Simulation summary

orthorhombic Ge1 O4 Ti1 (Cmmm), Al atom occupying a Ge lattice site; r²SCAN with HSE06 band edges (remark: further charges may be stable); emission width at 300 K (electron capture at charge 0): 0.65 eV